Calculated properties

## Nb2Pd6Pt intermetallic (space group C2/m)
r²SCAN results
average net Bader charge per Nb atom: 1.47 e
average net Bader charge per Pd atom: -0.36 e
average net Bader charge per Pt atom: -0.77 e

## rubidium molybdenum bromide Rb2MoBr6 (space group Fm-3m)
HSE results
calculated E_g: 1.03 eV

## Zr3Cu3O (space group Fd-3m)
r²SCAN results
E_f: -0.92 eV/atom

## La4CS3 (space group P2/c)
r²SCAN results
free-carrier plasma energy without interband screening: 3.38 eV
smallest principal Drude plasma energy ħω_p: 2.74 eV
position of the lowest plasmon resonance: 1.50 eV
width of the transparency window above the plasmon: 0.00 eV
solar absorptance of an opaque sample: 61 %
fraction of daylight transmitted by a 10-nm-thick film: 69 %

## In4Ga4Sn (space group I4/mmm)
r²SCAN results
L*: 95
a* value: 1
CIELAB b* (+ yellow, − blue): -1
CIELAB chroma C*: 1

## hR24-tungsten triboride
r²SCAN results
wavelength of the reflectance dip: 730 nm
R_min at the reflectivity dip: 39 %

## CsSnSeS2 (space group P-1)
r²SCAN+rVV10 results
electron effective mass m*: 0.73 m₀

## cesium tantalum phosphide Cs6TaP4 (space group P6_3mc)
HSE results
calculated smallest direct gap: 0.20 eV

## SrMg2Ag2Sn2 intermetallic (space group R-3m)
r²SCAN results
Fermi-level DOS including spin-orbit effects: 0.23 per eV per atom

## LaZn2Al6 intermetallic (space group P4/mmm)
r²SCAN results
average net Bader charge per La atom: 1.38 e
average net Bader charge per Zn atom: -1.23 e
average net Bader charge per Al atom: 0.18 e

## C2H7NaO4S2 (space group Pna21)
r²SCAN+rVV10 shifted to the HSE06 gap results
refractive index n along [100] at λ = 589 nm: 1.63
refractive index at 589 nm for light polarized along b: 1.60
refractive index n in the crystallographic c direction at λ = 589 nm: 1.61

## strontium cerium molybdenum nitride SrCeMoN4 (space group P2_1/m)
HSE results
calculated smallest direct gap: 2.27 eV
calculated fundamental gap including spin–orbit effects: 2.21 eV

## rubidium plutonium molybdenum oxide RbPuMo2O8 (space group P-3m1)
r²SCAN+U results
local magnetic moment on Pu: 4.37 μ_B

## Sr3Ca intermetallic (space group I4/mmm)
r²SCAN results
net spin moment: 0.18 Bohr magnetons per atom

## silver nickel rhodium fluoride Ag2NiRhF8 (space group P2/m)
r²SCAN+U results
F 2p electron count per atom (filled states): 5.6
mean energy of the filled fluorine 2p states measured from the Fermi level: -4.57 eV

## Sr2Au6Al intermetallic (space group Fm-3m)
r²SCAN results
Sr 4d contribution to N(E_F) in states per eV per Sr atom: 0.35
Au 5d contribution to N(E_F) in states per eV per Au atom: 0.048
Al 3p contribution to N(E_F) in states per eV per Al atom: 0.27